formula; symmetry; case; functional; remark; result
RbNaOsO4; I-4; -; WC; -; formation enthalpy -1.43 eV per atom
TaMnRh₂; No. 123; -; PBEsol; -; "density of states within about 0.2 eV of the Fermi energy 0.806 states/eV per atom; ⟨vF⟩ 4.360 10⁵ m/s; spin polarisation near the Fermi level -25.69 %; modulus of rigidity (Hill average) 120.8 GPa; modulus of elasticity (Hill average) 310.1 GPa; stiffness matrix element C11 318.2 GPa"
Ca₄La₄IrRu; No. 139; -; PET-OMAD-S (machine-learned potential); -; formation enthalpy -0.19 eV per atom
ordered RbKSe₀.₅S₀.₅; No. 31; +1% biaxial strain in the (010) plane, other dimensions held; r²SCAN; without LO-TO splitting; highest Γ-point phonon frequency 183 cm^-1
TaMnIrAl; No. 216; +1.5% uniaxial strain along [111], other dimensions held; r²SCAN; without LO-TO splitting; highest Γ-point phonon frequency 315 cm^-1
IrAuSn₄; No. 123; -; r2SCAN+SOC; -; mean atomic volume 23.1 Å^3/atom
Zn₆PbS₆Se; No. 160; -; HSE06; -; mean atomic volume 22.1 Å^3/atom
KO2Cl; Cmcm; -; r2SCANh; -; calculated band gap 3.62 eV